compound & space group & method & result & experiment \\
\hline
CoC6N6H3 & P-31m & DFT-HSE06 & lattice constant a 6.510 Å; lattice constant c 5.531 Å; density 1.784 g/cm³; mean distance to the nearest neighbour 1.216 Å & a = 6.43, c = 5.7 Å (trigonal) \\
Mn2Co2Al7 & C2/m, monoclinic & DFT-r2SCAN & lattice constant a 6.221 Å; lattice constant b 7.709 Å; lattice constant c 6.429 Å; density 4.625 g/cm³; mean distance to the nearest neighbour 2.438 Å; β of the conventional cell 104.0 ° & - \\